Task: estimate the HSE06 on r2SCAN+rVV10 geometries result for Pca2₁ ZrO2 with 3.12% Zn on cation sites, compensated by vacancies on 1.56% of O sites ((111) film, 0% biaxial strain, Zr31ZnO63 SQS cell, homogeneous polarization switching with polar and spacer layers interchanged).
Answer: computed band gap (at the transition state) 5.31 eV